1. Pt5Pu (P6/mmm): r2SCAN D_calc 18.46 g cm⁻³, ΔE vs. competing phases -41 meV per atom, cohesive energy 5.95 eV atom⁻¹, density of states at the Fermi level 0.87 per eV per atom
2. (0001) Cu2PdTe6 surface (P-31m): r2SCAN+rVV10 surface formation energy 0.42 J/m^2
3. (0 0 1) CeMnSi surface (P4/nmm): r2SCAN (remark: on (001), N next to Ce, H to Ce and Si) dissociation barrier of adsorbed NH3 (r2SCAN) 1.13 eV, NH3 dissociation barrier starting from the gas-phase molecule at the r2SCAN level 0.36 eV, transition-state energy ETS for dissociative adsorption of NH3 (r²SCAN) 0.364 eV
4. Ca2IrLa (Cmcm): r2SCAN formation energy from the elements -0.44 eV atom⁻¹